Simulation summary

Within r2SCAN meta-GGA, cubic Nd$_{4}$Si$_{4}$O$_{5}$N$_{6}$ (space group P2$_{1}$3) is found to have a density of 5.38 g/cm³ and an energy above competing phases of 39 meV/atom.

Within HSE06 hybrid DFT, tetragonal SrEuCu$_{4}$O$_{8}$ (space group I$\bar{4}$m2) is found to have a density of 5.60 g/cm³ and an energy above competing phases of 59 meV/atom.

Within r2SCAN+rVV10, monoclinic GdSc$_{23}$SbTe$_{11}$S$_{24}$ (space group Pm) is found to have a density of 3.85 g/cm³ and a cohesive energy of 5.33 eV/atom.

Within r2SCAN meta-GGA, monoclinic ordered Ga$_{0.125}$Al$_{0.875}$N (space group Cm) is found to have a density of 3.65 g/cm³, an energy above competing phases of 3 meV/atom and a cohesive energy of 5.65 eV/atom.

Within r2SCAN meta-GGA, rhombohedral La$_{12}$GaSn$_{2}$VO$_{24}$ (space group R$\bar{3}$) is found to have a density of 5.91 g/cm³, an energy above competing phases of 137 meV/atom and a cohesive energy of 6.43 eV/atom.

tetragonal MgTi$_{2}$N$_{2}$ (space group P4/nmm) was studied in r2SCAN meta-GGA, where its density equals 4.20 g/cm³, its energy above competing phases equals 97 meV/atom, its cohesive energy equals 5.59 eV/atom and its states at Fermi level equals 0.46 per eV per atom.

Within r2SCAN+rVV10, Li3Al3Sb2Te2Br2 (space group P-4m2) is found to have a density of 3.78 g/cm³, an energy above competing phases of 18 meV/atom and a cohesive energy of 3.39 eV/atom.

iridium was studied in DFT (PBEsol), where its density equals 22.72 g/cm³, its energy above competing phases equals 0 meV/atom and its states at Fermi level equals 0.90 per eV per atom. In experiments on Ir (Fm-3m), the density is 22420 kg/m³ (at STP).

monoclinic Sr$_{3}$In$_{4}$Ga$_{2}$As$_{6}$ (space group C2/m) was studied in r2SCAN meta-GGA, where its density equals 5.33 g/cm³, its energy above competing phases equals 22 meV/atom, its cohesive energy equals 3.30 eV/atom and its states at Fermi level equals 0.00 per eV per atom.

orthorhombic cesium chromate (space group Cmc2$_{1}$) was studied in r2SCAN meta-GGA, where its density equals 4.19 g/cm³, its energy above competing phases equals 33 meV/atom and its cohesive energy equals 4.45 eV/atom. When Cs2CrO4 (Pnma) is measured, the density is 4.23 g/cm³ (298 K).

trigonal Ni$_{6}$Cu$_{3}$Ga$_{2}$Si (space group P$\bar{3}$m1) was studied in r2SCAN meta-GGA, where its density equals 8.83 g/cm³, its energy above competing phases equals 33 meV/atom, its cohesive energy equals 4.44 eV/atom and its states at Fermi level equals 0.54 per eV per atom.

Within r2SCAN+rVV10, monoclinic Cd$_{30}$SnSe$_{21}$S$_{11}$ (space group Cm) is found to have a density of 5.32 g/cm³, an energy above competing phases of 24 meV/atom and a cohesive energy of 2.84 eV/atom.

monoclinic La$_{2}$GaN$_{3}$ (space group C2/c) was studied in r2SCAN+rVV10, where its density equals 6.99 g/cm³, its energy above competing phases equals -33 meV/atom and its cohesive energy equals 5.65 eV/atom. In experiments on La2GaN3 (phase not stated), the density is 6.97 g/cm³ (167 K, calculated from X-ray cell).

hexagonal Ba$_{2}$La$_{3}$Ru$_{3}$ (space group P6$_{3}$/mcm) was studied in r2SCAN+rVV10, where its density equals 7.18 g/cm³, its energy above competing phases equals 185 meV/atom, its cohesive energy equals 4.62 eV/atom and its states at Fermi level equals 0.59 per eV per atom.

tetragonal Na$_{4}$Pd$_{2}$P$_{4}$H (space group P4/mnc) was studied in r2SCAN+rVV10, where its density equals 4.06 g/cm³, its cohesive energy equals 3.15 eV/atom and its states at Fermi level equals 0.516 per eV per atom.

Within r2SCAN meta-GGA, monoclinic Ba$_{2}$SrCa$_{2}$Si$_{2}$N$_{6}$ (space group C2/c) is found to have a density of 4.47 g/cm³, an energy above competing phases of -1 meV/atom and a cohesive energy of 4.95 eV/atom.

Mg2BiI (space group P3m1) was studied in r2SCAN+rVV10, where its density equals 5.02 g/cm³ and its cohesive energy equals 2.47 eV/atom.

Ca3BeV12O32 (space group P1) was studied in HSE06 hybrid DFT, where its density equals 3.23 g/cm³ and its energy above competing phases equals 42 meV/atom.

Within r2SCAN+rVV10, CsSc15In12Hf3Se36 (space group P2/m) (no spin) is found to have a density of 4.98 g/cm³ and a cohesive energy of 4.62 eV/atom.

tetragonal VNi (space group I4$_{1}$/amd) was studied in r2SCAN meta-GGA, where its density equals 7.61 g/cm³, its cohesive energy equals 4.77 eV/atom and its states at Fermi level equals 0.703 per eV per atom.

Within r2SCAN meta-GGA, NbOsSb (space group F-43m) is found to have a density of 11.28 g/cm³, an energy above competing phases of -140 meV/atom and a cohesive energy of 6.09 eV/atom.

Within r2SCAN meta-GGA, trigonal NiGa$_{2}$Se$_{4}$ (space group P$\bar{3}$m1) is found to have a density of 5.24 g/cm³, an energy above competing phases of -17 meV/atom and a cohesive energy of 3.54 eV/atom.

Within r2SCAN meta-GGA, Y6Hf7P14 (space group R-3) is found to have a density of 6.60 g/cm³, an energy above competing phases of 28 meV/atom, a cohesive energy of 5.91 eV/atom and a states at Fermi level of 0.24 per eV per atom.

Within r2SCAN meta-GGA, monoclinic Cs$_{2}$Ni(CN)$_{4}$ (space group C2/m) is found to have a density of 2.78 g/cm³, an energy above competing phases of 55 meV/atom and a cohesive energy of 5.27 eV/atom.